When the reaction AlH3(N(CH3)3)* → AlH2(N(CH3)3)* + H* on Al-terminated θ-CuAl2(001) precovered with 2.2 dmap per nm² (1.83 nm² cell, dmap: 1-dimethylamino-2-propoxide) is calculated with harmonic transition-state theory on r2SCAN+rVV10//rev-vdW-DF2 (remark: the same calculation in rev-vdW-DF2 missed its lab check on clean surfaces' barriers; the saddle has no imaginary mode on a rigid slab; the surface itself rearranges; may be too fast, as any rise to the separated fragments isn't counted), the log10 of the reaction probability per collision from the gas (300 °C, if the layer doesn't block it) is -0.7.
We ran harmonic transition-state theory on RPBE//rev-vdW-DF2 on the reaction AlH2F* → AlHF* + H* on Rh(111) and found that its log10 of the reaction probability per collision from the gas (300 °C) is 0.0.
We ran harmonic transition-state theory on r2SCAN+rVV10//rev-vdW-DF2 on the reaction MoCl4* → MoCl3* + Cl* on Mo(110) precovered with 5.3 Cl per nm² (1.12 nm² cell) (remark: the same calculation in rev-vdW-DF2 missed its lab check on clean surfaces' barriers; the layer rearranges into a higher form than its reference, and a lower one may exist; may be too fast, as any rise to the separated fragments isn't counted; further bonds break past the saddle) and found that its log10 of the reaction probability per collision from the gas (300 °C, if the layer doesn't block it) is 0.0.
We ran harmonic transition-state theory on rev-vdW-DF2 on the reaction Ru(C6H6)(chd)* → Ru(cyclo[CH2CHCHCHCHCH])(C6H6)* + H* on Ru(0001) precovered with 7.5 NH per nm² (1.59 nm² cell, chd: 1,3-cyclohexadiene) (remark: this method missed its lab check on clean surfaces' barriers; any barrier to entering the layer is left out; may be too fast, as any rise to the separated fragments isn't counted) and found that its log10 of the reaction probability per collision from the gas (300 °C, if the layer doesn't block it) is -4.5.
We ran harmonic transition-state theory on RPBE//rev-vdW-DF2 on the fragmentation of adsorbed TiBr4 into adsorbed TiBr3 and one bromine adatom on the Si-terminated (111) face of C54 TiSi2 precovered with titanium at an areal density of 17.6 atoms/nm² (1.36 nm² cell) (remark: may be too fast, as any rise to the separated fragments isn't counted) and found that its log10 of the reaction probability per collision from the gas (300 °C) is 0.0.
We ran harmonic transition-state theory on RPBE//rev-vdW-DF2 on the splitting of adsorbed SiF3CH3 into adsorbed SiF2CH3 and one F adatom on the Si-terminated (112) face of tetragonal MoSi2 precovered with fluorine at an areal density of 14.5 atoms/nm² (1.24 nm² cell) (remark: the layer has a lower arrangement that the search missed; the surface itself rearranges; counts from the reactant's rearranged layer; the top may be too high, as its layer is in a higher form than the reactant's; may include a further rebuilding of the surface) and found that its log10 of the reaction probability per collision from the gas (300 °C, if the layer doesn't block it) is -32.3.
We ran harmonic transition-state theory on optB88-vdW//rev-vdW-DF2 on the reaction NiCp2* → Ni(Cp)* + (Cp)* on Ni/Si-terminated NiSi(111) precovered with 1.9 (Cp) per nm² (1.54 nm² cell) (remark: the same calculation in rev-vdW-DF2 missed its lab check on clean surfaces' barriers; any barrier to entering the layer is left out; DFT didn't follow the whole path; may be too fast, as any rise to the separated fragments isn't counted) and found that its log10 of the reaction probability per collision from the gas (300 °C, if the layer doesn't block it) is -3.0.
We ran harmonic transition-state theory on RPBE//rev-vdW-DF2 on SiH3OC(CH3)(CHC(CH3)(O))(a) → SiH2OC(CH3)(CHC(CH3)(O))(a) + H(a) on iridium(211) (remark: it probably has a faster way to split; the saddle is mainly another motion than the bond's breaking) and found that its log10 of the reaction probability per collision from the gas (300 °C) is -1.1.